DFT results

crystal  symmetry  theory  remark  result
orthorhombic B6 Cr1 Gd1 Ni1  Imm2  DFT (r2SCAN)  -  largest local moment 6.97 μ_B; spontaneous magnetization 0.84 T; modulus of the electron spin polarization P(E_F) 62 %
NpRh4As3  P4/mmm  DFT-PBE  -  largest local moment 3.82 μ_B; spontaneous magnetization 0.00 T; modulus of the electron spin polarization P(E_F) 0.0 %; energy by which FM order is favored over the best competing order 0.0 meV per magnetic atom
orthorhombic Cl3 Rb1 Ti1  Cmcm  r2SCAN+U+rVV10  -  largest local moment 1.48 μ_B; spontaneous magnetization 0.00 T; energy by which FM order is favored over the best competing order -134 meV per magnetic atom
Cs3NiO2(O2)2  P-1  r2SCAN+U  the magnetic order is undecided  largest local moment 0.78 μ_B; spontaneous magnetization 0.10 T; energy by which FM order is favored over the best competing order -4 meV per magnetic atom
orthorhombic Br1 I1 V1  Pnma  DFT (r2SCAN)  -  largest local moment 2.61 μ_B; spontaneous magnetization 0.40 T; energy by which FM order is favored over the best competing order 2 meV per magnetic atom
ZnMn4S5  R3m  r2SCAN+rVV10  -  largest local moment 4.11 μ_B; energy by which FM order is favored over the best competing order -181 meV per magnetic atom
cubic Al4 Co8 Mo1 Nb3  Pm-3m  DFT (r2SCAN)  -  largest local moment 1.26 μ_B; spontaneous magnetization 0.51 T; modulus of the electron spin polarization P(E_F) 93 %; energy by which FM order is favored over the best competing order 145 meV per magnetic atom
orthorhombic Ca3 Er4 Po2 Rh2  Imm2  DFT (r2SCAN)  4f moments left out  largest local moment 0.12 μ_B; spontaneous magnetization 0.05 T; modulus of the electron spin polarization P(E_F) 17 %
Ca2FeAlAsO3  P4/nmm  DFT (r2SCAN)  -  largest local moment 2.76 μ_B; spontaneous magnetization 0.00 T; modulus of the electron spin polarization P(E_F) 0.0 %; energy by which FM order is favored over the best competing order -158 meV per magnetic atom
monoclinic Na2 Ni1 O4 Pd1  P2/m  r2SCAN+U  -  largest local moment 1.69 μ_B; spontaneous magnetization 0.00 T; energy by which FM order is favored over the best competing order -3 meV per magnetic atom
trigonal Cr3 O8  P-3  r2SCAN+U  the magnetic order is undecided  largest local moment 1.68 μ_B; spontaneous magnetization 0.15 T; energy by which FM order is favored over the best competing order 0.0 meV per magnetic atom
orthorhombic Ga1 Gd3 O6  Cmc21  hybrid DFT (HSE06)  -  largest local moment 6.87 μ_B; spontaneous magnetization 0.00 T; energy by which FM order is favored over the best competing order -2 meV per magnetic atom